crystal, space group, system, theory, result
ZnBi2O6, P-31m, "(11-20) surface, 8.2 Å film", r²SCAN, surface energy per unit area 1.00 J/m^2
Ra2TeH2, I4/mmm, "(101) surface, 12.7 Å slab", HSEsol, calculated band gap 2.30 eV